{"formula": "ordered Hg₀.₂₅Cd₀.₇₅S₀.₅Te₀.₅", "sg": "P3m1", "xc": "Stillinger-Weber (force field)", "remark": "without LO-TO splitting", "top optical phonon [cm⁻¹]": 349}
{"formula": "K₄OBrI", "sg": "I4mm", "xc": "MACE-MPA-0 (machine-learned potential)", "remark": "without LO-TO splitting", "top optical phonon [cm⁻¹]": 285}
{"formula": "RuAsP", "sg": "Pmn21", "xc": "DFT-PBEsol", "remark": "without LO-TO splitting", "top optical phonon [cm⁻¹]": 456}
{"formula": "Ga2AlP2As", "sg": "P-3m1", "xc": "HSE03", "remark": "without LO-TO splitting", "top optical phonon [cm⁻¹]": 290}